{"formula": "α-cristobalite SiO2(101) with 4.9 Q³ silanols/nm²", "case": "Mn atom (in C7H9Mn; bonded to 5 C, and to 2 O of the surface) of the adsorbed product of the step O-H* + Mn(EtCp)2 → O-Mn(EtCp)* + EtCpH, coverage 0.61 × 10¹⁴ cm⁻²", "xc": "r²SCAN ΔSCF on r²SCAN+rVV10 geometries", "remark": "not checked against measurements; the free molecule's spin state is unsure; the product may have lower forms; less sure, as electrons probably drifted into a level that the hole pulls down; about the mean of a spin-split line; less sure for a transition metal in a compound", "core-level Mn 2p3/2 binding-energy shift (relative to Mn bonded to 8 C in gaseous Mn(MeCp)(CO)3) [eV]": 0.03, "final-state (screening) part of the Mn 2p3/2 shift (relative to Mn bonded to 8 C in gaseous Mn(MeCp)(CO)3) [eV]": 0.97}
{"formula": "amorphous gallium zinc oxide with an atomic Ga:Zn ratio of 1:2", "case": "O atom (bonded to 2 Ga and 1 Zn; 3.45 Å from the defect) at an O vacancy (charge +2; the missing O was bonded to 1 Ga and 2 Zn; nearest metals Ga at 1.9 Å, Zn at 2.6 Å, Zn at 3.0 Å, Ga at 3.0 Å and Zn at 3.6 Å)", "xc": "r²SCAN", "remark": "such values missed their lab check; a learned potential made the glass", "quadrupole coupling C_Q of ¹⁷O [MHz]": 4.44, "field-gradient asymmetry η": 0.46}
{"formula": "bilayer of HfSSe (Se-Hf-S from the bottom) on HfSSe (S-Hf-Se from the bottom) sliding from AbC AcB to AbC BaC stacking", "case": "site letters run upward through the stack, cations lowercase and anions uppercase", "xc": "r²SCAN+rVV10", "remark": "not checked against measurements", "sliding barrier per area [meV/Å²]": 1.093, "peak interlayer shear stress [MPa]": 258, "2D elastic constant C11 of one layer [N/m]": 84.5, "2D elastic constant C12 of one layer [N/m]": 15.9}
{"formula": "4H-SiC", "case": "pair made of titanium at the silicon position and phosphorus at the silicon position, 4H polytype, charge 0, spin 1/2, on the quasi-cubic site of Si and the quasi-cubic site of Si, about C1 symmetry, nucleus: P with 4 C at 1.75 to 1.83 Å, part of the defect, 3.16 Å from the atom with the most spin", "xc": "DD-PBE0 on HSE06 geometries", "remark": "the isotropic part lacks core polarization", "isotropic ³¹P hyperfine coupling a [MHz]": 166, "axial ³¹P hyperfine coupling b (A∥ = a + 2b) [MHz]": 5.22}
{"formula": "aqueous conversion of [Sn(NO3)(OH)(H2O)] (roughly pyramidal, with the ion at the apex, singlet, ligand bound by 2 O) to [Sn(NO3)(OH)(H2O)3] (square pyramidal, singlet, ligand bound by 1 O)", "case": "balanced by liquid water; ligand, in any protonation state: nitrate", "xc": "LC-ωPBE-D3(BJ)/SMD//B3LYP-D4 with no outer waters", "remark": "not checked against measurements", "standard Gibbs energy change at 25 °C [kJ/mol]": 25.7}
{"formula": "single Mg impurity atom in glassy SiOₓ with x = 1.75", "case": "in the 0 charge state, mean over the most stable site of each cell", "xc": "PBEsol on r²SCAN geometries", "remark": "not checked against measurements; the glass is a bond-switching model", "solution energy (against bulk Mg) [eV]": 0.79, "solution energy (against a free Mg atom) [eV]": -0.92}
{"formula": "0.25 ML O(hcp)/Ru(0001)-(2×2)", "case": "O atom (bonded to C and Hf, and to Ru of the surface) of intact adsorbed Hf(MeCp)2Me(OMe), coverage 0.57 × 10¹⁴ cm⁻²", "xc": "PBEsol ΔSCF on r²SCAN+rVV10 geometries", "remark": "not checked against measurements; at best metastable, as a reacted form is lower", "core-level O 1s binding-energy shift (relative to O bonded to C and Hf in gaseous Hf(MeCp)2Me(OMe), after adding the adsorbate-free surface's work function) [eV]": -0.47}
{"formula": "pristine Mo(110)", "case": "band of the umbrella of CH3 bonded to O (one mode per cell) at the reacting site before the step OMe* → O* + CH3* (earlier: OMe is adsorbed alone), 1.1 nm² surface cell", "xc": "r²SCAN+rVV10", "remark": "such values missed their lab check in r2SCAN+rVV10", "harmonic wavenumber [cm-1]": 1442, "harmonic wavenumber with D in place of H [cm-1]": 1084}
{"formula": "lone Sn adatom on stepped Hf(0001) at the B step (triangular microfacet)", "xc": "transition-state theory on RPBE with PBEsol's prefactor", "remark": "the same calculation in r2SCAN+rVV10 missed its lab check on barriers", "rate per path of hopping on the terrace (25 °C) [s⁻¹]": 2.2e+08, "rate per path of hopping on the terrace (100 °C) [s⁻¹]": 1.4e+09, "rate per path of hopping on the terrace (250 °C) [s⁻¹]": 1.1e+10, "rate per path of hopping on the terrace (400 °C) [s⁻¹]": 3.4e+10}
{"formula": "Sn_4 adsorbed on pristine β-Si3N4(0001)", "case": "prior to any reaction with the substrate", "xc": "r²SCAN+rVV10", "remark": "this method missed its lab check; the surface is metastable, as it has a lower form", "energy of the heaped or upright form less the flat-lying form [eV]": 1.17}
{"formula": "CuInP2Se6 monolayer isostructural with monolayer CuInP2S6", "case": "with -4% strain applied biaxially, polarization flipped uniformly at constant lattice parameters", "xc": "r²SCAN", "remark": "not checked against measurements", "switching barrier [meV per 10-atom cell]": 23.45}
{"formula": "2H-AlN", "case": "pair made of lithium at the aluminum position and gallium at the aluminum position, charge 0, spin 1, about Cs symmetry, nucleus: Ga with 4 N at 1.92 to 1.95 Å, part of the defect, 3.17 Å from the atom with the most spin", "xc": "r²SCAN on HSE06 geometries", "quadrupole coupling eQVzz/h of ⁶⁹Ga [MHz]": 12.2, "net spin on the atom (in its Voronoi cell) [electrons]": -0.005}
{"formula": "the Σ33 (225)[1-10] symmetric tilt grain boundary in fcc Cu", "xc": "r²SCAN", "remark": "this method missed its lab check; may include another fault beside the boundary; may depend on the cell's size", "grain boundary energy [J/m²]": 0.598}
{"formula": "Re", "sg": "P63/mmc", "case": "Hf migration by the vacancy mechanism, on Re's site, paired with a vacancy of Re", "xc": "RPBE on r²SCAN geometries", "remark": "not checked against measurements", "migration barrier (within the (001) plane) [eV]": 1.60, "upper bound on the migration barrier (in all three dimensions) [eV]": 1.70, "top of the highest hop in which the guest moves (above the lowest guest-vacancy pair) [eV]": 0.13, "solute-vacancy binding energy (positive if they attract) [eV]": 0.51}
{"formula": "tantalum boride (TaB2)", "sg": "P6/mmm", "case": "chlorine interstitial migration, along the fastest axis, almost isotropic, Cl2 pressure of 1 bar, dilute-solution approximation, compound formation neglected", "xc": "r²SCAN + harmonic transition-state theory", "remark": "not checked against measurements; the real crystal is probably full of vacancies, unlike this ideal one; the small cell strains the interstitial, raising its energy; the small cell strains the saddle, raising its energy", "log10 of the permeability in atoms/(m s) (100 °C)": -147.1, "log10 of the permeability in atoms/(m s) (400 °C)": -74.0, "log10 of the permeability in atoms/(m s) (800 °C)": -39.9}
{"formula": "hydroxylated hexagonal La2O3(0001) (10.0 OH/nm²)", "case": "surface O atom (bonded to H and 2 La, and to Al of the adsorbate; donating an H bond to O; 0.1 Å above the adsorbate-free surface's top heavy atom) beside the adsorbed product of the step O-AlMe(OiPr)* + H2O → O-Al(OH)(OiPr)* + CH4 (earlier: AlMe2(OiPr) monomer binds at O-H and loses Me as CH4), coverage 0.83 × 10¹⁴ cm⁻²", "xc": "HSE06 ΔSCF on r²SCAN+rVV10 geometries", "remark": "its lab check passed, but had no case like this; one of several forms of this termination; the surface is metastable, as it has a lower form; the product may have lower forms; a little less sure, as it converged slowly", "core-level O 1s binding energy (from the vacuum level of the adsorbate-free surface, calibrated to one measured line) [eV]": 535.26}